Computed values

crystal  space group  method  remark  result
phosphorus-doped ZnTe with a dopant concentration of 10^17.4 cm⁻³, annealed at 400 °C after growth at 1000 °C, an anion share of 0.43 and a hydrogen partial pressure of 10^0 bar  -  HSE (33% exact exchange) defect energies in mass action  in holes, at the solubility limit  log10 of the doping limit in cm⁻³ 19.38
intermetallic BaNiSn3  I4mm, No. 107  DFT (r2SCAN)  -  formation enthalpy -0.49 eV atom⁻¹
Na2O6TeTi  P-31c, No. 163  DFT (r2SCAN)  -  formation enthalpy -2.11 eV atom⁻¹
CdTe with 10^18 arsenic dopant atoms per cubic centimetre, synthesized at 900 °C with the anion share set to 0.25  -  HSE (33% exact exchange) defect energies in mass action  -  log₁₀ of the valence-band hole concentration in cm⁻³ 17.65; log₁₀ of the concentration of compensating charges in cm⁻³ 16.84; supersaturation expressed as a chemical potential difference -0.463 eV
GeI2Y2  R3m, No. 160  hybrid DFT (HSE06)  -  computed energy band gap 0.43 eV
lithium cerium nitride LiCe2N3  Immm, No. 71  hybrid DFT (HSE06)  -  computed energy band gap 2.00 eV
Hg displaced from its lattice site in GaP at +2% strain  -  VASP (LDA)  -  threshold energy for atomic displacement 9.27 eV; minimum electron energy for atomic displacement 551 keV; Frenkel pair formation energy 4.92 eV; relaxation volume of the pair -0.345 Å3
O4Pr2S3Y2  Amm2, No. 38  DFT (r2SCAN)  4f moments left out  magnetization M 0.00 μ_B/atom
MoS2–WS2 alloy (25% WS2) doped with Nb to 10^18.5 cm⁻³, grown at 800 °C, anion share 0 and a hydrogen partial pressure of 10^−4 bar, with a post-growth anneal at 675 °C  -  VASP (PBEsol with hybrid band edges)  hydrogen from H2 or its compound with the anion, whichever gives it the lower chemical potential  log₁₀ of the valence-band hole concentration in cm⁻³ 17.40; acceptor energy level 0.180 eV; log₁₀ of the solubility C_sol in cm⁻³ 19.60; supersaturation expressed as a chemical potential difference -0.376 eV
intermetallic AcPt  Fm-3m, No. 225  DFT-PBE  -  formation enthalpy -1.15 eV atom⁻¹
Pt/Pd/Ru(0001) (ε = −1.5%)  -  VASP (RPBE)  -  d-band center εd -2.18 eV; lowest exchange energy Eex with the second layer -0.02 eV; height of OH above the scaling line 0.34 eV; oxygen reduction reaction (ORR) overpotential 0.439 V; η_HER 0.01 V
Ti–GaP(110) junction with 1 ML of AlP inserted at the interface  -  DFT-PBEsol  -  log10 of the midgap density of states 14.41 per eV and cm²; work of separation 3.62 J m-2